The (001) surface of Bi2Mg3O6(OH)4 (Cm) was studied in r2SCAN+rVV10, where its specific surface energy equals 0.5 J/m2.
Within derived from HSE06, and from the study of doping limits (r2SCAN+rVV10, against HSE06's band edges), Ge3Te2Se (P-3m1) is found to have an energy difference between the n-type and p-type doping limits of 0.70 eV.